r2SCAN gives rhombohedral MgZrB2O6 (R-3) a ρ of 3.91 g cm⁻³, a signed distance to the hull of all other phases (positive above) of 16 meV per atom and an atomisation energy per atom of 6.72 eV/atom.
r2SCAN+rVV10 predicts that cubic PtSbTe (P2_13) has a ρ of 10.35 g cm⁻³, a signed distance to the hull of all other phases (positive above) of 48 meV per atom, an atomisation energy per atom of 4.20 eV/atom and a total density of states (TDOS) at E_F of 0.43 per eV per atom.